Computed values

Compound	Symmetry	Method	Remark	CdHgZn2P2Br2–CdHgZn2P2Cl2 mixing energy (Pmm2 endmembers as reference) [meV per atom]
CdHgZn2P2BrCl	Cm, No. 8	HSE03	doubtful: it includes the strain energy of another functional's geometry	0.846